{"compound": "Ba4ClF7", "space_group": "Pm", "method": "DFT-r2SCAN", "lowest zone-centre optic mode frequency (negative when imaginary) [cm-1]": 35.36, "relative permittivity εr (electronic contribution, averaged over directions)": 2.447, "orientationally averaged refractive index in the long-wavelength limit": 1.564}
{"compound": "NiMn3", "space_group": "Pm-3m", "method": "PET-OMAD-S (machine-learned potential)", "lowest zone-centre optic mode frequency (negative when imaginary) [cm-1]": 79.84}
{"compound": "SnZnSb2", "space_group": "I-42d", "system": "uniaxial strain ε = -2% along [110]", "method": "PET-MAD-S 1.6+D3(BJ) (machine-learned potential)", "lowest zone-centre optic mode frequency (negative when imaginary) [cm-1]": 55.24}
{"compound": "SnAu3NaTe4", "space_group": "P-43m", "method": "SevenNet-l3i5 (machine-learned potential)", "lowest zone-centre optic mode frequency (negative when imaginary) [cm-1]": -43.76}
{"compound": "InGaAsSb", "space_group": "R3m", "method": "DFT-r2SCAN", "lowest zone-centre optic mode frequency (negative when imaginary) [cm-1]": 31.68}
{"compound": "AlPdCaGe", "space_group": "R3m", "method": "PET-MAD-S 1.6 (machine-learned potential)", "lowest zone-centre optic mode frequency (negative when imaginary) [cm-1]": 131.7}
{"compound": "ordered Ba0.75Ca0.25Te", "space_group": "Cmmm", "system": "ε_biax = -1% in the (001) plane", "method": "DFT-PBEsol", "lowest zone-centre optic mode frequency (negative when imaginary) [cm-1]": 39.73, "relative permittivity εr (electronic contribution, averaged over directions)": 6.537, "orientationally averaged refractive index in the long-wavelength limit": 2.557}
{"compound": "In2AlBSb4", "space_group": "Amm2", "method": "DFT-r2SCAN", "lowest zone-centre optic mode frequency (negative when imaginary) [cm-1]": 37.21}
{"compound": "PdSbAs", "space_group": "Pmn21", "system": "ε_biax = -0.8% in the (001) plane", "method": "DFT-r2SCAN", "lowest zone-centre optic mode frequency (negative when imaginary) [cm-1]": 84.24}
{"compound": "SrNiSO6", "space_group": "P312", "method": "DFT-r2SCAN", "lowest zone-centre optic mode frequency (negative when imaginary) [cm-1]": 130.7, "relative permittivity εr (electronic contribution, averaged over directions)": 5.367, "orientationally averaged refractive index in the long-wavelength limit": 2.317}
{"compound": "Mg6Ga3Si2Ge", "space_group": "C2", "system": "-2.4% biaxial strain in the (001) plane", "method": "DFT-r2SCAN", "lowest zone-centre optic mode frequency (negative when imaginary) [cm-1]": 83.39}
{"compound": "InAl3N4", "space_group": "Amm2", "method": "DFT-r2SCAN", "lowest zone-centre optic mode frequency (negative when imaginary) [cm-1]": 136.6, "direction-averaged lattice contribution to the thermal conductivity at room temperature [W m-1 K-1]": 82.77, "average lattice thermal conductivity of the isotopically pure crystal at room temperature [W m-1 K-1]": 83.29}
{"compound": "CaAuMnSi2", "space_group": "I-4m2", "method": "DFT-r2SCAN", "lowest zone-centre optic mode frequency (negative when imaginary) [cm-1]": 95.23}
{"compound": "IrPbCsH6", "space_group": "P3m1", "method": "DFT-r2SCAN", "lowest zone-centre optic mode frequency (negative when imaginary) [cm-1]": 51.00, "relative permittivity εr (electronic contribution, averaged over directions)": 4.588, "orientationally averaged refractive index in the long-wavelength limit": 2.142, "linear birefringence (e-ray index minus o-ray index)": -0.444}
{"compound": "Cr2Mo6Sc3Zr", "space_group": "R3m", "method": "MACE-MPA-0 (machine-learned potential)", "lowest zone-centre optic mode frequency (negative when imaginary) [cm-1]": 82.21}
{"compound": "Sn2Pd2Ba", "space_group": "C2/m", "system": "uniaxial strain ε = +1.6% along [100]", "method": "DFT-r2SCAN", "lowest zone-centre optic mode frequency (negative when imaginary) [cm-1]": 52.08}